* LaMnPt (Pnma): r2SCAN formation energy per atom -0.81 eV atom⁻¹
* CaIrIn₄ (Pmma): r2SCAN formation energy per atom -0.47 eV atom⁻¹
* LiSnAs (P6₃mc): r2SCAN formation energy per atom -0.38 eV atom⁻¹
* Mn₅O₈ (R3̄m): r2SCAN+U formation energy per atom -1.97 eV atom⁻¹
* Sc₅Al₉Si₄ (C2/m): PBE formation energy per atom -0.49 eV atom⁻¹
* zircon-type PuSiO₄: r2SCAN formation energy per atom -3.24 eV atom⁻¹
* ScMnBe4 (F-43m): r2SCAN formation energy per atom -0.17 eV atom⁻¹
* Sr₂Mn₄GeP₃ (C2/m): r2SCAN formation energy per atom -0.86 eV atom⁻¹
* Mg₂ZnN₂ (C2/c): r2SCAN formation energy per atom -0.59 eV atom⁻¹
* AgMgAlF₆ (P4/nmm): r2SCAN formation energy per atom -3.21 eV atom⁻¹
* Nb₃Mn₂FeB₃ (Cmcm): r2SCAN formation energy per atom -0.54 eV atom⁻¹
* MgSiO₃ (R3̄c): PBE formation energy per atom -2.54 eV atom⁻¹; vs experimental value: MgSiO3 (enstatite, Pbca): formation enthalpy = -1548.9 kJ/mol, or -3.2107 eV/atom (298 K)
* LuCd2F7 (Aem2): r2SCAN formation energy per atom -3.22 eV atom⁻¹
* Be₅Al₃B₄ (P4̄m2): PBE formation energy per atom -0.02 eV atom⁻¹
* UOs₂Ga₂ (Fddd): PBE formation energy per atom 0.12 eV atom⁻¹
* LiMnRuBr₆ (C2): r2SCAN+U+rVV10 formation energy per atom -0.94 eV atom⁻¹
* RaVHO₂ (Cmcm): r2SCAN+U+rVV10 formation energy per atom -2.09 eV atom⁻¹
* Fe₃O₃Br₂ (Immm): r2SCAN+rVV10 formation energy per atom -1.24 eV atom⁻¹
* ScRhS₃ (R3̄): r2SCAN formation energy per atom -1.36 eV atom⁻¹
* FePdPt (P4/mmm): r2SCAN formation energy per atom -0.26 eV atom⁻¹
* sylvanite (AgAuTe₄): PBE formation energy per atom -0.07 eV atom⁻¹
* LiLa₄RhO₈ (Cmmm): r2SCAN formation energy per atom -3.02 eV atom⁻¹
* Pt₂Sb (Cmc2₁): r2SCAN formation energy per atom -0.23 eV atom⁻¹
* MnNiRhSn (F-43m): PBE formation energy per atom -0.23 eV atom⁻¹